According to DFT (PBEsol), Lu₆Ni₂Ga (Immm) (r2SCAN structure, axes a < b < c) has a ballistic conductance per area (across the (001) plane) of 0.204 ×10¹⁵ S/m², a ballistic conductance per area (across the (100) plane) of 0.288 ×10¹⁵ S/m², a ballistic conductance per area (across the (010) plane) of 0.225 ×10¹⁵ S/m², a ballistic conductance per area (across the (110) plane) of 0.265 ×10¹⁵ S/m², a ballistic conductance per area (across the (101) plane) of 0.263 ×10¹⁵ S/m² and a ballistic conductance per area (across the (011) plane) of 0.216 ×10¹⁵ S/m².
According to PBE0-D3(BJ)/SMD//B3LYP-D4, the aqueous cleavage of the Si-O bond of Si(OSiH3)2F-OSiH3 (a cluster model of SiO2) by water (helped by NH4⁺) (3 further explicit waters, etchant at 1 mol/L, associative path) (remark: this method missed its lab check; in ωB97M-V/SMD it lies below a neighboring minimum, so is no barrier from that side) has a Gibbs energy of the second transition state relative to the separated reactants (H transfer, 25 °C) of 56.2 kJ/mol, a Gibbs energy of the third transition state relative to the separated reactants (H transfer, 25 °C) of 63.0 kJ/mol and a Gibbs energy of the fourth transition state relative to the separated reactants (Si-O breaks, 25 °C) of 66.0 kJ/mol.
At the HSE06 on r²SCAN geometries level, a Ga atom (bonded to 4 O; 3.54 Å from the defect) at an O vacancy holding two H (charge 0; as two H on metals; the missing O was bonded to 1 In and 2 Ga; nearest metals Ga at 2.0 Å, Ga at 2.0 Å, In at 2.4 Å, Zn at 2.9 Å and Zn at 3.0 Å) in amorphous InGaZnO4 (remark: such values missed their lab check; a learned potential made the glass) shows a quadrupole coupling C_Q of ⁷¹Ga of 12.4 MHz.
According to DFT (r2SCAN), polar orthorhombic (Pca21) ZrO2 with C on 6.25% of the cation sites (stress-free, one quasi-random Zr30C2O64 cell, single domain, axis 1 the long one and 3 along the polarization as counted from fluorite) (remark: not checked against measurements) has an elastic constant C11 of 316 GPa, an elastic constant C22 of 349 GPa, an elastic constant C33 of 362 GPa, an elastic constant C23 of 120 GPa, an elastic constant C13 of 102 GPa and an elastic constant C12 of 117 GPa.